DFT results

Within LAK, ZrCaSb2 [#160] (remark: doubtful: it includes the strain energy of another functional's geometry) is found to have a formation energy from the elements of -0.76 eV atom⁻¹.

In2La4CaSrN2 [#139] was studied in hybrid DFT (HSE06), where its formation energy from the elements equals -0.88 eV atom⁻¹.

Zn5Rb [#191] was studied in BEEF-vdW, where its formation energy from the elements equals 0.04 eV atom⁻¹.

AlGa2Sr4 [#166] was studied in hybrid DFT (HSE06), where its formation energy from the elements equals -0.20 eV atom⁻¹.

Within BEEF-vdW, CuPdHfGe2 [#119] is found to have a formation energy from the elements of -0.29 eV atom⁻¹.

Within LAK, LiCsS [#129] is found to have a formation energy from the elements of -1.40 eV atom⁻¹.

AlIn3P4 [#160] was studied in hybrid DFT (HSE06), where its formation energy from the elements equals -0.41 eV atom⁻¹.

Within DFT-LDA, Al2Ag2MgBa [#164] is found to have a formation energy from the elements of -0.26 eV atom⁻¹.

Within rVV10, AlCuLa [#44] (remark: doubtful: it includes the strain energy of another functional's geometry) is found to have a formation energy from the elements of -0.36 eV atom⁻¹.

Ag2RhSc [#139] was studied in MS2, where its formation energy from the elements equals -0.39 eV atom⁻¹.

Within DFT (r2SCAN), FeMn2CrSc2 [#12] (remark: doubtful) is found to have a formation energy from the elements of -0.09 eV atom⁻¹.

Nb4Ta4VHf [#2] was studied in DFT (r2SCAN), where its formation energy from the elements equals 0.05 eV atom⁻¹.